Computed values

Crystal & Symmetry & Method & DOS(E$_F$) (with SOC) [per eV per atom] \\
\hline
In7 Sb1 & Fm$\bar{3}$m & DFT-r2SCAN & 0.42 \\